First-principles data

Q: What does r²SCAN give for CdGeN2 (I-42d)?
A: The N-site V_zz is 3.34 ×10²¹ V/m², the nitrogen electric field gradient (EFG) asymmetry parameter is 0.98, the magnitude of the N quadrupole coupling constant is 1.65 MHz and the maximum nitrogen nuclear quadrupole resonance (NQR) frequency is 1.65 MHz.

Q: What does r²SCAN give for the calcium scandium palladium germanide CaSc2Pd4Ge4 (Immm)?
A: The Ca-site V_zz is -0.68 ×10²¹ V/m², the calcium electric field gradient (EFG) asymmetry parameter is 0.55, the magnitude of the Ca quadrupole coupling constant is 0.673 MHz, the maximum calcium nuclear quadrupole resonance (NQR) frequency is 0.140 MHz, the Sc-site V_zz is -0.93 ×10²¹ V/m² and the scandium electric field gradient (EFG) asymmetry parameter is 0.98.

Task: estimate the r2SCAN+rVV10 result for LaYSb (I4/mmm).
Answer: Sb-site V_zz -0.68 ×10²¹ V/m², antimony electric field gradient (EFG) asymmetry parameter 0.00, magnitude of the Sb quadrupole coupling constant 8.92 MHz and maximum antimony nuclear quadrupole resonance (NQR) frequency 2.68 MHz

Q: What does r²SCAN give for the thallium manganese rhodium selenide TlMnRhSe3 (Cmcm)?
A: The Rh-site V_zz is 1.87 ×10²¹ V/m² and the rhodium electric field gradient (EFG) asymmetry parameter is 0.27.

Task: estimate the r²SCAN result for Y2Rh2ZnAl (Ibam).
Answer: Y-site V_zz 2.73 ×10²¹ V/m², yttrium electric field gradient (EFG) asymmetry parameter 0.04, Rh-site V_zz -4.04 ×10²¹ V/m², rhodium electric field gradient (EFG) asymmetry parameter 0.34, Zn-site V_zz -1.96 ×10²¹ V/m² and zinc electric field gradient (EFG) asymmetry parameter 1

Q: What does r2SCAN+rVV10 give for VTeSe (C2/m)?
A: The V-site V_zz is 3.79 ×10²¹ V/m², the vanadium electric field gradient (EFG) asymmetry parameter is 0.70, the magnitude of the V quadrupole coupling constant is 4.77 MHz, the maximum vanadium nuclear quadrupole resonance (NQR) frequency is 0.968 MHz, the Te-site V_zz is 34.4 ×10²¹ V/m² and the tellurium electric field gradient (EFG) asymmetry parameter is 0.32.

Q: What does r²SCAN give for the yttrium niobium boride YNb2B6 (P6/mmm)?
A: The Y-site V_zz is 1.36 ×10²¹ V/m², the yttrium electric field gradient (EFG) asymmetry parameter is 0.00, the Nb-site V_zz is 5.86 ×10²¹ V/m², the niobium electric field gradient (EFG) asymmetry parameter is 0.00, the magnitude of the Nb quadrupole coupling constant is 45.3 MHz and the maximum niobium nuclear quadrupole resonance (NQR) frequency is 7.55 MHz.

Q: What does r²SCAN give for Sc4RuRh2Sn (R-3m)?
A: The Sn-site V_zz is 2.02 ×10²¹ V/m² and the tin electric field gradient (EFG) asymmetry parameter is 0.00.

Task: estimate the r2SCAN+rVV10 result for the cesium strontium protactinium selenide Cs3Sr2PaSe6 (C2/m).
Answer: Sr-site V_zz 2.41 ×10²¹ V/m², strontium electric field gradient (EFG) asymmetry parameter 0.23, magnitude of the Sr quadrupole coupling constant 17.8 MHz, maximum strontium nuclear quadrupole resonance (NQR) frequency 2.95 MHz, Pa-site V_zz 3.87 ×10²¹ V/m² and protactinium electric field gradient (EFG) asymmetry parameter 0.48

Q: What does r2SCAN+rVV10 give for CuC6N2H4SCl (Ima2)?
A: The Cu-site V_zz is -5.08 ×10²¹ V/m², the copper electric field gradient (EFG) asymmetry parameter is 0.75, the magnitude of the Cu quadrupole coupling constant is 27.0 MHz, the maximum copper nuclear quadrupole resonance (NQR) frequency is 14.7 MHz, the N-site V_zz is -4.79 ×10²¹ V/m² and the nitrogen electric field gradient (EFG) asymmetry parameter is 0.92.

Task: estimate the r²SCAN result for the sodium lead yttrium fluoride NaPbYF6 (P42nm).
Answer: Na-site V_zz 0.69 ×10²¹ V/m², sodium electric field gradient (EFG) asymmetry parameter 0.63, magnitude of the Na quadrupole coupling constant 1.73 MHz, maximum sodium nuclear quadrupole resonance (NQR) frequency 0.919 MHz, Pb-site V_zz 11.4 ×10²¹ V/m² and lead electric field gradient (EFG) asymmetry parameter 0.04

Task: estimate the r²SCAN result for K3Ge(OH)S3·H2O (P-1).
Answer: Ge-site V_zz 5.38 ×10²¹ V/m², germanium electric field gradient (EFG) asymmetry parameter 0.28, magnitude of the Ge quadrupole coupling constant 25.5 MHz and maximum germanium nuclear quadrupole resonance (NQR) frequency 4.22 MHz